CuHf$_2$Mn in P4/mmm, No. 123
functional: r²SCAN + spin-orbit coupling
local orbital moment on Hf for spin quantisation along the c axis: -0.074 Bohr magnetons
local orbital moment on Cu for spin quantisation along the c axis: 0.012 Bohr magnetons
m$_L$(Hf) with spins along the a direction: -0.049 Bohr magnetons

Ba$_2$Ga$_3$Ir in P6$_3$/mmc, No. 194
functional: r²SCAN
electric field gradient V$_{zz}$ at Ir: -15.2 ×10²¹ V/m²
EFG asymmetry parameter η at the Ir site: 0.00

CdSO4·H2O in P21/c, H vacancy, site 4e at 0.43 0.07 0.3
functional: HSE
charge-state transition level (+/0) referenced to the VBM: 1.17 eV
charge-state transition level (+/0) under the CBM: 4.46 eV
charge-state transition level (0/−) referenced to the VBM: 1.58 eV
charge-state transition level (0/−) under the CBM: 4.04 eV

amorphous Al0.8Ga0.2O1.5 on monolayer MoSe2
functional: r²SCAN with hybrid band edges
remark: a learned potential made the glass; this method failed its lab check
conduction band discontinuity (Al$_{0.8}$Ga$_{0.2}$O$_{1.5}$ minus MoSe$_2$): 0.948 eV

Co4Ni7Ir in P-1
functional: r²SCAN
electric field gradient V$_{zz}$ at Ir: -3.46 ×10²¹ V/m²
EFG asymmetry parameter η at the Ir site: 0.35
absolute value of the nuclear quadrupole coupling constant of iridium: 68.2 MHz
highest pure quadrupole resonance frequency of iridium: 34.8 MHz

GeH/BiTeBr heterobilayer
functional: HSE06 with a spin-orbit shift
remark: unreliable, as it has next to no gap
calculated band gap E$_g$ of BiTeBr: 1.226 eV
calculated band gap E$_g$ of GeH: 1.952 eV

Ca$_4$N$_2$Pd in Cmcm, No. 63, P atom occupying a N lattice site, growth conditions most conducive to defect formation
functional: r²SCAN with HSE06 band edges
E$_f$(q = +1, E$_F$ = E$_{VBM}$): 0.87 eV
E$_f$(q = 0, E$_F$ = E$_{VBM}$): 1.12 eV

film of BaO(100) (Fm$\bar{3}$m) on BiI$_3$(0001) (R$\bar{3}$)
functional: r²SCAN+rVV10 with HSE06 band edges
remark: this method missed its lab check
CBM of BaO relative to BiI$_3$: 3.15 eV

Co$_3$FeS$_4$ in P$\bar{4}$3m, No. 215
functional: r²SCAN
Curie transition temperature: 284 K
magnetic ordering temperature in the mean-field approximation: 816 K
spin-wave bandwidth: 246 meV
stiffness constant D in the magnon dispersion E = Dq²: 129 meV Å²
exchange stiffness constant A$_{ex}$: 1.1 pJ/m

MnO$_6$RuTl in P312, No. 149
functional: r²SCAN
spin-wave bandwidth: 49 meV
maximum magnon velocity v$_{max}$: 13 km/s

amorphous Ti$_{0.3333}$O$_{0.6667}$, Pt at an interstitial site, averaged over sites
functional: HSE
remark: this method failed its lab check; a learned potential made the glass
charge-state transition level (+/0) referenced to the VBM: 2.69 eV
charge-state transition level (+/0) under the CBM: 1.55 eV
charge-state transition level (4+/2+) referenced to the VBM: 1.62 eV
charge-state transition level (4+/2+) under the CBM: 2.62 eV
charge-state transition level (2+/0) referenced to the VBM: 3.06 eV
charge-state transition level (2+/0) under the CBM: 1.18 eV

barium vanadium trisulfide in Cc, No. 9
functional: r²SCAN
rms vibrational amplitude of Ba in the a direction at 298 K: 0.127 Å
rms displacement of Ba along the b axis at 298 K: 0.127 Å
√⟨u_c²⟩ of Ba at 298 K: 0.127 Å
rms vibrational amplitude of V in the a direction at 298 K: 0.098 Å
rms displacement of V along the b axis at 298 K: 0.095 Å
√⟨u_c²⟩ of V at 298 K: 0.087 Å